At the optB88-vdW on rev-vdW-DF2 geometries level, an ordered monolayer of the sulfonic acid C18H38O3S (R-SO3H → RSO3* + H*, R = octadecyl, H* on a surface anion) on bare rutile GeO2(110) (3.74 molecules per nm², 2 per cell) (remark: this kind of calculation missed its lab check; sensitive to the slab's thickness; such changes were mostly too negative) shows a work function change upon coating (vacuum level shift, no band bending) of -1.23 eV.
At the optB88-vdW on rev-vdW-DF2 geometries level, an ordered monolayer of the alcohol C8H18O (R-OH → RO* + ½ H2, R = octyl) on bare (111)-oriented platinum surface (packing density 5 molecules/nm², 1 per supercell) (remark: this kind of calculation missed its lab check; such changes were mostly too negative; noisy by about 0.05 eV) shows a work function change upon coating of -1.22 eV.
At the r²SCAN+rVV10 on rev-vdW-DF2 geometries level, an ordered monolayer of the phosphonic acid C12H27O3P (R-PO(OH)2 → RPO3H* + ½ H2, R = dodecyl) on bare (111)-oriented palladium surface (packing density 5.09 molecules/nm², 1 per supercell) (remark: this kind of calculation missed its lab check; r2SCAN+rVV10's magnetism here may be an artefact; such changes were mostly too negative) shows a work function change upon coating of -1.55 eV.
At the r²SCAN+rVV10 on rev-vdW-DF2 geometries level, an ordered monolayer of the thiol C6H6S (R-SH → RS* + H*, R = phenyl, H* on a surface anion) on bare RuO2(110) (3.4 molecules per nm², 2 per cell) (remark: this kind of calculation missed its lab check; r2SCAN+rVV10's magnetism here may be an artefact; such changes were mostly too negative; without spin, though the layer may be magnetic) shows a work function change upon coating of -1.22 eV.
According to rev-vdW-DF2, an ordered monolayer of the thiol C12H26S (R-SH → RS* + ½ H2, R = dodecyl) on bare β-Mo2N(001) (packing density 3.69 molecules/nm², 2 per supercell) (remark: this kind of calculation missed its lab check; r2SCAN+rVV10's magnetism here may be an artefact; such changes were mostly too negative) has a work function change upon coating of -0.89 eV.
According to rev-vdW-DF2, an ordered monolayer of the alkyne C20H38 (R-C≡CH → RCC* + ½ H2, R = octadecyl) on bare (110)-oriented tantalum surface (packing density 4.35 molecules/nm², 1 per supercell) (remark: this kind of calculation missed its lab check; such changes were mostly too negative) has a work function change upon coating of -1.00 eV.
According to BEEF-vdW on rev-vdW-DF2 geometries, an ordered monolayer of the carboxylic acid C9H18O2 (R-COOH → RCOO* + H*, R = octyl, H* on a surface anion) on uncoated rutile-phase TiO2(110) (packing density 3.49 molecules/nm², 2 per supercell) (remark: this kind of calculation missed its lab check; sensitive to the slab's thickness; such changes were mostly too negative) has a work function change upon coating (vacuum level shift, no band bending) of -1.26 eV.
At the rev-vdW-DF2 level, an ordered monolayer of the alkyne C20H38 (R-C≡CH → RCC* + ½ H2, R = octadecyl) on bare (111)-oriented silver surface (packing density 5.56 molecules/nm², 2 per supercell) (remark: this kind of calculation missed its lab check; such changes were mostly too negative) shows a work function change upon coating of -1.66 eV.
At the r²SCAN+rVV10 on rev-vdW-DF2 geometries level, an ordered monolayer of the aminosilane C12H29NSi (O-H* + R-SiMe2(NMe2) → O-SiMe2R* + HNMe2, R = octyl) on hydroxylated wurtzite ZnO(0001), with 5.6 bridging OH per nm² (packing density 2.77 molecules/nm², 1 per supercell) (remark: this kind of calculation missed its lab check; the polar slab has an unscreened field; such changes were mostly too negative) shows a work function change upon coating (vacuum level shift, no band bending) of 0.82 eV.
According to optB88-vdW on rev-vdW-DF2 geometries, an ordered monolayer of the amine C18H39N (R-NH2 → RNH2*, R = octadecyl) on bare β-Ga2O3(010) (2.91 molecules per nm², 2 per cell) (remark: this kind of calculation missed its lab check; such changes were mostly too negative; includes a rearrangement of the surface) has a work function change upon coating (vacuum level shift, no band bending) of -1.78 eV.
At the r²SCAN+rVV10 on rev-vdW-DF2 geometries level, an ordered monolayer of the thiol C6H5F9S (R-SH → RS* + ½ H2, R = 1H,1H,2H,2H-perfluorohexyl) on bare (0001)-oriented ruthenium surface (packing density 3.17 molecules/nm², 2 per supercell) (remark: this kind of calculation missed its lab check; such changes were mostly too negative) shows a work function change upon coating of -0.14 eV.
At the BEEF-vdW on rev-vdW-DF2 geometries level, an ordered monolayer of the thiol C4H10S (R-SH → RS* + ½ H2, R = butyl) on clean NiAl(110) surface (packing density 3.46 molecules/nm², 2 per supercell) (remark: this kind of calculation missed its lab check; such changes were mostly too negative) shows a work function change upon coating of -1.37 eV.
According to optB88-vdW on rev-vdW-DF2 geometries, an ordered monolayer of the thiol C11H24OS (R-SH → RS* + ½ H2, R = 11-hydroxyundecyl) on bare Ir(111) (4.49 molecules per nm², 2 per cell) (remark: this kind of calculation missed its lab check; such changes were mostly too negative; noisy by about 0.05 eV) has a work function change upon coating of -2.31 eV.
According to rev-vdW-DF2, an ordered monolayer of the carboxylic acid C12H24O3 (R-COOH → RCOO* + H*, R = 11-hydroxyundecyl, H* on a surface anion) on uncoated rutile-phase SnO2(110) (packing density 3.11 molecules/nm², 2 per supercell) (remark: this kind of calculation missed its lab check; sensitive to the slab's thickness; such changes were mostly too negative) has a work function change upon coating (vacuum level shift, no band bending) of -2.51 eV.
At the rev-vdW-DF2 level, an ordered monolayer of the carboxylic acid C12H22O2 (R-COOH → RCOO* + H*, R = undec-10-enyl, H* on a surface anion) on bare m-HfO2(001) surface (packing density 2.53 molecules/nm², 2 per supercell) (remark: this kind of calculation missed its lab check; such changes were mostly too negative; the surface may rebuild to a lower form; includes a rearrangement of the surface) shows a work function change upon coating (vacuum level shift, no band bending) of -1.48 eV.
According to BEEF-vdW on rev-vdW-DF2 geometries, an ordered monolayer of the thiol C4H10S (R-SH → RS* + H*, R = butyl, H* on a surface anion) on unpassivated (0001) face of hexagonal La2O3 (packing density 4.99 molecules/nm², 2 per supercell) (remark: this kind of calculation missed its lab check; such changes were mostly too negative; includes a rearrangement of the surface) has a work function change upon coating (vacuum level shift, no band bending) of 0.05 eV.
At the optB88-vdW on rev-vdW-DF2 geometries level, an ordered monolayer of the carboxylic acid C12H25NO2 (R-COOH → RCOO* + ½ H2, R = 11-aminoundecyl) on clean TiN(100) surface (packing density 3.74 molecules/nm², 1 per supercell) (remark: this kind of calculation missed its lab check; such changes were mostly too negative; noisy by about 0.05 eV) shows a work function change upon coating of -0.27 eV.
According to optB88-vdW on rev-vdW-DF2 geometries, an ordered monolayer of the alkyne C10H18 (R-C≡CH → RCC* + ½ H2, R = octyl) on bare Ni(111) (3.85 molecules per nm², 1 per cell) (remark: this kind of calculation missed its lab check; such changes were mostly too negative; noisy by about 0.05 eV) has a work function change upon coating of -1.39 eV.
According to rev-vdW-DF2, an ordered monolayer of the carboxylic acid C13H10O2 (R-COOH → RCOO* + ½ H2, R = biphenyl-4-yl) on clean RuAl(110) surface (packing density 3.99 molecules/nm², 2 per supercell) (remark: this kind of calculation missed its lab check; r2SCAN+rVV10's magnetism here may be an artefact; such changes were mostly too negative) has a work function change upon coating of -1.37 eV.
According to r²SCAN+rVV10 on rev-vdW-DF2 geometries, an ordered monolayer of the carboxylic acid C19H38O2 (R-COOH → RCOO* + ½ H2, R = octadecyl) on bare Cu(110) (3.72 molecules per nm², 1 per cell) (remark: this kind of calculation missed its lab check; such changes were mostly too negative; a thicker slab binds a little more weakly) has a work function change upon coating of -0.28 eV.
At the rev-vdW-DF2 level, an ordered monolayer of the carboxylic acid C19H38O2 (R-COOH → RCOO* + ½ H2, R = octadecyl) on bare Al(111) (4.15 molecules per nm², 2 per cell) (remark: this kind of calculation missed its lab check; such changes were mostly too negative; a thicker slab binds a little more weakly) shows a work function change upon coating of -1.58 eV.
At the rev-vdW-DF2 level, an ordered monolayer of the thiol C4H10S (R-SH → RS* + H*, R = butyl, H* on a surface anion) on clean GaN(10-10) surface (packing density 4.06 molecules/nm², 2 per supercell) (remark: this kind of calculation missed its lab check; such changes were mostly too negative) shows a work function change upon coating (vacuum level shift, no band bending) of -0.87 eV.
At the r²SCAN+rVV10 on rev-vdW-DF2 geometries level, an ordered monolayer of the silanetriol C6H3F5O3Si (O-H* + R-Si(OH)3 → O-Si(OH)2R* + H2O, R = pentafluorophenyl) on 4H-SiC(0001), with one OH on each top Si atom (3.05 molecules per nm², 1 per cell) (remark: this kind of calculation missed its lab check; on the hexagonally stacked one of this polytype's two terraces; such changes were mostly too negative; the silanes aren't cross-linked; the uncoated slab has two close forms, which differ in work function) shows a work function change upon coating (vacuum level shift, no band bending) of 0.82 eV.
According to BEEF-vdW on rev-vdW-DF2 geometries, an ordered monolayer of the thiol C4H10S (R-SH → RS* + ½ H2, R = butyl) on bare (0001)-oriented titanium surface (packing density 3.85 molecules/nm², 2 per supercell) (remark: this kind of calculation missed its lab check; r2SCAN+rVV10's magnetism here may be an artefact; such changes were mostly too negative; without spin, though the layer may be magnetic) has a work function change upon coating of -1.55 eV.
At the rev-vdW-DF2 level, an ordered monolayer of the alcohol C18H38O (R-OH → RO* + H*, R = octadecyl, H* on a surface anion) on bare tetragonal SrTiO3(001), TiO2-ended (packing density 3.3 molecules/nm², 1 per supercell) (remark: this kind of calculation missed its lab check; such changes were mostly too negative) shows a work function change upon coating (vacuum level shift, no band bending) of -0.68 eV.
According to BEEF-vdW on rev-vdW-DF2 geometries, an ordered monolayer of the thiol C4H10S (R-SH → RS* + H*, R = butyl, H* on a surface anion) on clean MgO(100) surface (packing density 4.55 molecules/nm², 2 per supercell) (remark: this kind of calculation missed its lab check; such changes were mostly too negative; protons moved, so the layer isn't quite the equation's product) has a work function change upon coating (vacuum level shift, no band bending) of 0.71 eV.
At the optB88-vdW on rev-vdW-DF2 geometries level, an ordered monolayer of the thiol C11H25NS (R-SH → RS* + ½ H2, R = 11-aminoundecyl) on bare (110)-oriented tungsten surface (packing density 4.72 molecules/nm², 1 per supercell) (remark: this kind of calculation missed its lab check; such changes were mostly too negative; noisy by about 0.05 eV) shows a work function change upon coating of -3.00 eV.
At the BEEF-vdW on rev-vdW-DF2 geometries level, an ordered monolayer of the amine C18H39N (R-NH2 → RNH2*, R = octadecyl) on bare Re(0001) (5.08 molecules per nm², 1 per cell) (remark: this kind of calculation missed its lab check; such changes were mostly too negative) shows a work function change upon coating of -3.07 eV.